First-principles data

Crystal & Space group & Method & Remark & Excess enthalpy over a mechanical mixture of I$\bar{4}$2m Mg$_2$CdHgSe$_4$ and I$\bar{4}$2m Zn$_2$CdHgSe$_4$ [meV per atom] \\
\hline
MgZnCdHgSe$_4$ & I$\bar{4}$ & PBEsol+U & doubtful: it includes the strain energy of another functional's geometry & 0.274 \\